DFT results

formula, case, method, remark, average first-shell distance around tin [Å], off-centre displacement of tin [Å], mean NN distance dNN of the replaced atom (undoped host) [Å]
AlAs (F-43m) with Sn on 1.56% of the Al sites (3.4×10²⁰ cm⁻³), "periodic array of neutral dopants, at the undoped r2SCAN lattice, site symmetry -43m", r²SCAN, not checked against measurements, 2.624, 0.00, 2.459